First-principles data

| formula | case | functional | remark | infrared intensity per cell for polarization perpendicular to the surface [km/mol] |
|---|---|---|---|---|
| (101) surface of α-cristobalite SiO₂ with 4.9 Q³ silanols/nm² | band of the O-H stretch of weakly hydrogen-bonded OH bonded to Hf and Si (one mode per cell) at the reacting site after the step Al-O-H* + HfCl4 → Al-O-HfCl3* + HCl (earlier: AlMe3 monomer binds at O-H and loses Me as CH4, then H2O replaces the grafted group's Me with OH, releasing CH4 (twice)), simulation cell of 1.6 nm² | rev-vdW-DF2 | not checked against measurements; the product may have lower forms | 1.0 |